A C atom (in C9H21HfO3; bonded to 3 H and C; one of 6 alike) of the adsorbed product of the step O-H* + Hf(OiPr)4 → O-Hf(OiPr)3* + iPrOH on (101) surface of α-cristobalite SiO₂ with a single-silanol density of 4.9 nm⁻² (coverage 0.61 per nm²) was studied in r2SCAN+rVV10 (remark: the product may have lower forms), where its bond length d(C-H) equals 1.09 Å, its d(C–C) equals 1.52 Å and its vertical distance above the highest heavy atom of the adsorbate-free surface equals 3.5 Å.